Calculated properties

r²SCAN predicts that TbTiPH (P4/nmm) has an E_form of -1.20 eV/atom.
r2SCAN+rVV10 gives Rb2Sn2O3 (R-3m) an E_form of -1.62 eV/atom.
r2SCAN+rVV10 predicts that Ca3Bi2Te6 (R-3m) has an E_form of -1.16 eV/atom.
r²SCAN gives Li3V6O16 (Pm) an E_form of -2.54 eV/atom.
r2SCAN+rVV10 predicts that Ca4NF5 (Immm) has an E_form of -3.46 eV/atom.
HSEsol gives Ga7Al8PbSb16 (P1) an E_form of -0.20 eV/atom.
HSE predicts that Cu2GeTeS2 (Cc) has an E_form of -0.30 eV/atom.
r²SCAN gives Zr2TiN (P63/mmc) an E_form of -0.92 eV/atom.